SnTiSiGeO7 (P1), on the lattice of SnHfSiGeO7
functional: MACE-MPA-0 (machine-learned potential)
remark: without LO-TO splitting
highest optical phonon frequency at Γ: 849 cm-1

Ba2Ir2CoRhB4 (C222)
functional: rev-vdW-DF2
volume per atom: 16.8 A^3/atom

GaGe (Cm)
functional: hybrid DFT (HSE06)
formation enthalpy: 0.14 eV per atom

MoAl2 (Cmcm, #63)
functional: DFT (PBEsol)
remark: doubtful
ρ(300 K): 44.2 μΩ·cm
measured: MoAl2 (phase not stated): resistivity 241 μΩ cm (293 K)